Computed values

orthorhombic KLi2Ba3Ag2Po2Te6 [Cmm2]
functional: r2SCAN+rVV10
enthalpy of formation: -1.17 eV/atom

NaInSb4 [Pnma]
functional: r²SCAN
enthalpy of formation: -0.22 eV/atom

trigonal KAl2GeAs [P-3m1]
functional: r2SCAN+rVV10
enthalpy of formation: -0.43 eV/atom

rhombohedral Na5Ca2N [R-3m]
functional: r2SCAN+rVV10
enthalpy of formation: -0.34 eV/atom

tetragonal Tl3MoF6 [I4/m]
functional: r²SCAN
enthalpy of formation: -2.21 eV/atom

monoclinic Si3As4 [C2/m]
functional: r²SCAN
enthalpy of formation: -0.08 eV/atom

cubic Sc3ZnN [Pm-3m]
functional: r²SCAN
enthalpy of formation: -1.10 eV/atom

rhombohedral Ba4In8Ge15 [R3]
functional: r2SCAN+rVV10
enthalpy of formation: -0.35 eV/atom

TmH2 [Fm-3m]
functional: GGA-PBEsol
enthalpy of formation: -0.78 eV/atom
experiment: formation enthalpy -53.8 kcal/mol (from dissociation pressures)

orthorhombic AgSi2SbAs2 [Cmc21]
functional: HSE06+D3
enthalpy of formation: 0.10 eV/atom

orthorhombic CdZn2O3 [Cmc21]
functional: HSE06+D3
enthalpy of formation: -1.36 eV/atom

tetragonal Ta4CoSi [P4/mcc]
functional: r²SCAN
enthalpy of formation: -0.41 eV/atom

Cu3TaTe3Se [R3m]
functional: r2SCAN+rVV10
enthalpy of formation: -0.36 eV/atom

ScCuGe [F-43m]
functional: r²SCAN
enthalpy of formation: -0.63 eV/atom

TlInAl2As4 [I-4]
functional: r2SCAN+rVV10
enthalpy of formation: -0.37 eV/atom

trigonal NaPrSnSeS2 [P3m1]
functional: r2SCAN+rVV10
enthalpy of formation: -1.49 eV/atom

As4S5 [P21/m]
functional: r2SCAN+rVV10
enthalpy of formation: -0.16 eV/atom

tetragonal BiSb2As [P4mm]
functional: r2SCAN+rVV10
enthalpy of formation: 0.02 eV/atom

trigonal Hf4C3Cl2 [P-3m1]
functional: r2SCAN+D4
enthalpy of formation: -1.44 eV/atom

orthorhombic LiPd3H4 [Pbam]
functional: GGA-PBEsol
enthalpy of formation: -0.29 eV/atom

triclinic yttrium zirconate [P-1]
functional: r²SCAN
enthalpy of formation: -3.78 eV/atom
experiment: Y2Zr2O7 (Fm-3m): formation enthalpy -985.18 kcal/mol (298 K)

orthorhombic Ca2La(O2)2F3 [Cmcm]
functional: r²SCAN
enthalpy of formation: -3.09 eV/atom

hexagonal BiTa7O19 [P-6c2]
functional: r²SCAN
enthalpy of formation: -2.95 eV/atom

tetragonal manganese(II) oxide [I-4m2]
functional: r²SCAN
enthalpy of formation: -1.92 eV/atom
experiment: MnO (cubic, Fm-3m): formation enthalpy -385.1 kJ/mol, or -1.996 eV/atom (298 K)